First-principles data

Formula; Space group; Case; Functional; Result
TiSrH4; R-3m; pressurized to 6 GPa; vdW-DF3-opt2; electronic DOS in a window of about ±0.2 eV centered on the Fermi energy 0.337 states/eV per atom
Ca2PtSn; Cmc21; -; PBEsol; electronic DOS in a window of about ±0.2 eV centered on the Fermi energy 0.344 states/eV per atom
Ga3Al3P4N2; P3m1; -1.2% biaxial strain in the (11-20) plane; HSE06; "unit-cell parameter a 3.584 Å; unit cell dimension c 17.78 Å; density ρ 3.674 g/cc; mean distance to the closest neighbouring atom 2.133 Å; minimum first-shell distance around P 2.259 Å; longest P bond length in the first coordination shell 2.334 Å"
IrTaGe; P-43m; -; PBEsol; "aggregate compressional wave velocity VP 4.314 km/s; transverse acoustic velocity vT in polycrystalline form 2.051 km/s; Debye temperature derived from elastic moduli 259.7 K"